First-principles data

According to LDA, ZrNbNiSi$_3$ [Amm2] has a volume of 15 Å³ per atom.
According to r2SCAN, MoGeP [P4/nmm] has a calculated band gap of 0.0 eV.